Calculations on PtAg (space group P4/nmm) with r2SCAN+SOC yield a density of states N(E) averaged over approximately EF ± 0.2 eV of 0.613 states/eV per atom and a Fermi velocity averaged over the Fermi surface of 5.026 10⁵ m/s.

Calculations on a neutral indium monovacancy (site 4 of 5) in AlIn5As6 (space group P3m1) (36 atoms/cell) with r²SCAN yield an average outward movement of the atoms coordinating the defect site of -0.318 Å and a maximum host-atom displacement Δr_max of 0.360 Å.

With r²SCAN, we obtain for tin incorporated on the phosphorus sublattice in rocksalt InP (1 in every 27 substituted) (remark: doubtful) a substitution energy of 0.69 eV.

Calculations on magnesium incorporated on the gold sublattice in AuYCaSeTe2 (space group Cmcm) (1 in every 6 substituted) with HSE06 yield a calculated widest band gap in the vicinity of the Fermi level of 1.419 eV and a calculated E_LUMO − E_HOMO of 0.000 eV.

Calculations on zirconium incorporated on the tungsten sublattice in ordered W0.5Mo0.5GeSi (space group Amm2) (1 in every 6 substituted) with PBEsol yield a density of states N(E) averaged over approximately EF ± 0.4 eV of 0.252 states/eV per atom.

With rev-vdW-DF2, we obtain for Ga2Co3Fe3 (space group Pmmm) a density of states N(E) averaged over approximately EF ± 0.4 eV of 0.825 states/eV per atom, a near-EF spin polarization of -26.11 % and a largest atomic spin magnetic moment of 2.656 μB.

With PET-MAD-S 1.6 (machine-learned potential), we obtain for a neutral tellurium monovacancy (site 2 of 5) in Zn5CdSeTe5 (space group Cm) (36-atom supercell, referenced to the pure elements) an E_f of 3.05 eV.

Calculations on chromium incorporated on the gallium sublattice in cubic GaN (1 in every 27 substituted) with PBEsol yield a total spin moment per cell of 2.926 μB and a largest atomic spin magnetic moment of 2.216 μB.

With PBEsol, we obtain for the (11-20) surface of LaInO3 (space group P63/mmc) (7.6 Å film) a calculated energy band gap of 2.26 eV.

Calculations on titanium incorporated on the indium sublattice (site 1 of 3) in ordered Sc0.625In0.375N (space group R3m) (1 in every 9 substituted) with HSE06 (remark: doubtful: the k-mesh, or the interpolation on it, may be too coarse) yield a calculated widest band gap in the vicinity of the Fermi level of 1.476 eV.

With PBEsol, we obtain for Sn2Rh (space group I4/mcm) a ΔHf of -0.46 eV/atom.

With PBEsol, we obtain for InSc3Ga2N6 (space group P1) (remark: doubtful: it relaxed to a cell whose proportions differ from the given one's by over 8%) a calculated energy band gap of 2.26 eV.

Calculations on aluminum incorporated on the silicon sublattice (site 5 of 7) in ordered Sn0.125Si0.875 (space group P2/m) (1 in every 28 substituted) with HSE06 yield a calculated widest band gap in the vicinity of the Fermi level of 0.593 eV and a calculated E_LUMO − E_HOMO of 0.000 eV.

With PBEsol, we obtain for the (100) surface of YbAu2Si2 (space group I4/mmm) (8.5 Å film) a γ_surf of 1.18 J m-2.

Calculations on TlLaI (space group P-3m1) with HSEsol yield a calculated energy band gap of 0.51 eV.

Calculations on Pt3TiS3Te3Se2 (space group Cm) with vdW-DF yield a density of states N(E) averaged over approximately EF ± 0.4 eV of 0.234 states/eV per atom.